Computed values

formula  symmetry  system  method  result
LiFeHf₂O₆  R3, rhombohedral  -  r²SCAN  V/N 11.4 Å3/atom
Nb₈V₂Mo  -  film, in (100) orientation,, ca. 8 Å thick, in the ordered crystal's own setting  optB88-vdW  calculated electronic band gap 0.00 eV